DFT results

Q: What does DFT-PBE give for Sc3BaSb2 [P4/nmm]?
A: The density is 4.71 g/cm³, the energy above competing phases is 82 meV/atom, the cohesive energy is 4.01 eV/atom and the states at Fermi level is 0.87 per eV per atom.